Computed values

triclinic ordered In₀.₅Ga₁.₅O₃ [P1̄, triclinic]
functional: HSE
complexity factor of the electrons in HSE06: 1
electron mass in HSE06, in the lightest direction: 0.26 mₑ
electron mass in HSE06, in the heaviest direction: 0.27 mₑ
assured complexity factor of the electrons in HSE06: 1
assured density-of-states mass of the electrons in HSE06: 0.26 mₑ
least vertical distance from the electrons' band to the next, near its edge, in HSE06, up to 5 eV: 3.72 eV

rhombohedral BiMgZnInO₆ [R3, rhombohedral]
functional: HSE
complexity factor of the electrons in HSE06: 1
electron mass in HSE06, in the lightest direction: 0.30 mₑ
electron mass in HSE06, in the heaviest direction: 0.31 mₑ
assured complexity factor of the electrons in HSE06: 1
assured density-of-states mass of the electrons in HSE06: 0.30 mₑ
least vertical distance from the electrons' band to the next, near its edge, in HSE06, up to 5 eV: 4.34 eV